Calculated properties

According to r2SCAN+rVV10, amorphous Al82Si18 oxide (remark: a learned potential made the glass) has a density of 3.05 g/cm³.

At the r2SCAN+rVV10 level, amorphous Sb19Ge18Te63 (remark: a learned potential made the glass) shows a density of 5.70 g/cm³.